Computed values

According to DFT (r2SCAN), CdZn5STe3Se2 in Pm, monoclinic (keeping the MgZn5STe3Se2 lattice) has a harmonic average of the effective mass of holes over crystal directions of 0.300 m0.
According to PET-OMat-S (machine-learned potential), PuIn2 in Cmmm, orthorhombic (biaxially strained by +0.75% in the (100) plane) (remark: not the ground state) has an energy relative to the unstrained structure of 0.562 meV/atom and an average in-plane stress (σ_xx + σ_yy)/2 (tensile > 0) of 0.478 GPa.